Computed values

An O atom (bonded to 2 Ga and 1 Zn; 3.41 Å from the defect) at an O vacancy holding one H (charge -1; as H on metal; the missing O was bonded to 3 In and 1 Zn; nearest metals Zn at 1.5 Å, Zn at 1.7 Å, Zn at 1.8 Å, Zn at 2.4 Å and Zn at 3.2 Å) in a-InGaZnO4 was studied in DFT-r2SCAN (remark: not checked against measurements; a learned potential made the glass; metals trap two of the electrons, and in HSE06 such forms are almost never as stable as charge +1; includes a lasting rearrangement of the glass; without the cell's charged background, about 0.2 eV higher per unit of positive charge; with the core hole its sign may differ), where its initial-state O 1s binding energy relative to the average for oxygen in the defect-free film equals -0.53 eV and its initial-state chemical shift of the O 1s XPS binding energy from the same atom's defect-free value equals 0.06 eV.